Calculated properties

potassium niobate (KNbO3) (No. 38)
functional: GGA-PBE
calculated electronic band gap: 1.99 eV

SnNb2S6 (No. 164)
functional: rev-vdW-DF2
ΔH_f: -0.94 eV per atom